DFT results

According to r2SCAN+rVV10, Ba2Bi3 (Pnna) has a states at the Fermi level per eV per atom of its element (Ba 5d) of 0.16, a states at the Fermi level per eV per atom of its element (Bi 6s) of 0.022 and a states at the Fermi level per eV per atom of its element (Bi 6p) of 0.33.